Computed values

[GGA-PBEsol] niobium nitride (Fm-3m): lattice constant a = 4.371 Å, density = 8.501 g/cm³, mean distance to the nearest neighbour = 2.186 Å, shortest distance from N to its first shell of neighbours = 2.186 Å, longest distance from N to its first shell of neighbours = 2.186 Å; vs expt.: a = 4.39 Å (δ, cubic), density 8.41 g/cm³ (fcc, from lattice parameter)
[r²SCAN] TaMoN (P4/nmm): lattice constant a = 3.080 Å, lattice constant c = 7.835 Å, density = 13.00 g/cm³, mean distance to the nearest neighbour = 2.198 Å, shortest distance from Ta to its first shell of neighbours = 2.205 Å, longest distance from Ta to its first shell of neighbours = 2.271 Å; vs expt.: a = 3.081, c = 7.8 Å (Z phase, filled θ-CuTi type)